La2CuS4 [I4/mmm] by PBEsol -> DOS within ~0.2 eV of EF 0.189 states/eV per atom
ZrCoGe2 [Pmc21] by PBEsol -> DOS within ~0.2 eV of EF 0.610 states/eV per atom, degree of spin polarisation around EF -6.25 %, highest spin magnetic moment among all atomic sites 0.143 Bohr magnetons
MoRuSe2Te2 [P2/m] by PBE -> DOS within ~0.2 eV of EF 0.460 states/eV per atom
PtAgRh3 [R3m] by PBEsol -> DOS within ~0.2 eV of EF 1.530 states/eV per atom
TaNbCo6 [P4/mmm] by PBEsol -> DOS within ~0.2 eV of EF 0.987 states/eV per atom, arithmetic mean of the Voigt and Reuss shear moduli 146.5 GPa, Young's modulus (Voigt–Reuss–Hill average) 371.9 GPa, C11 406.9 GPa, C12 199.3 GPa, C13 199.1 GPa
Ni2GeSi [Pmc21], (001)-plane biaxial strain: -1.2% by PBEsol -> DOS within ~0.2 eV of EF 0.274 states/eV per atom, E(ε) − E(0) 2.468 meV/atom, avg. in-plane stress (+ = tension) -2.286 GPa
Pd3Au3Sn2 [P-6m2] by PBEsol -> DOS within ~0.2 eV of EF 0.484 states/eV per atom
HfNb4N5 [I4/m], [001]–[100] shear strain: +3% by PBE -> DOS within ~0.2 eV of EF 0.320 states/eV per atom, E(ε) − E(0) 2.935 meV/atom, τ 2.836 GPa
TiMoSeS [P3m1] by PBE -> DOS within ~0.2 eV of EF 0.700 states/eV per atom, average Fermi velocity 3.790 10⁵ m/s
CdCu3S2Se2 [P3m1] by PBEsol -> DOS within ~0.2 eV of EF 0.681 states/eV per atom
YScSb4 [Amm2] by RPBE -> DOS within ~0.2 eV of EF 0.536 states/eV per atom
NaGe3 [Pm-3m] by rSCAN (remark: doubtful: the k-mesh, or the interpolation on it, may be too coarse) -> DOS within ~0.2 eV of EF 0.371 states/eV per atom